DFT results

At the r²SCAN+rVV10 level, the reaction HfCp(NMe2)3 → Hf(C5H5)(NMe2)2* + NMe2* (HfCp(NMe2)3 = (cyclopentadienyl)tris(dimethylamido)hafnium) at a full inhibitor layer of CF3COOH (bound by CF3COOH → C2O2F3* + ½ H2; 6.3 per nm²), less one molecule per cell, on bare Ru(0001) surface (lateral cell area: 1.57 nm²) (remark: not checked against measurements; an unconfirmed saddle; the inhibitors move aside, over an unknown barrier) shows a TS energy relative to separated reactants of 0.74 eV and a TS energy on the inhibited surface relative to that on the uninhibited surface, each at its best site of 3.22 eV.
At the optB88-vdW//r²SCAN+rVV10 level, the reaction [C11H19O2]* + MoCl5 → Cl* + [C11H19O2]MoCl4 at a full inhibitor layer of 2,2,6,6-tetramethyl-3,5-heptanedione (enol) (bound by Hthd + OH* → C11H19O2* + H2O; 1.4 per nm²) on amorphous SiO2 with 4.1 OH per nm² (1.45 nm² cell) (remark: not checked against measurements; from a constrained structure, not a true saddle; one patch of a glass that a learned potential made; the reference layer relaxed to a lower form; the slab has a lower form) shows a TS energy relative to separated reactants of 3.13 eV and an activation energy E_a referenced to the adsorbed state of 4.00 eV.